Simulation summary

[MACE-MPA-0 (machine-learned potential)] PbTiO₃ (I4/mcm, #140): energy relative to the Pm-3m structure = -0.73 meV/atom
[GGA-PBEsol] YAlO3 (R-3c): energy relative to the Pm-3m structure = -102.5 meV/atom
[GGA-PBE] SrSnO₃ (Cmcm, #63) (remark: doubtful: it includes the strain energy of another functional's geometry): energy relative to the Pm-3m structure = 12.24 meV/atom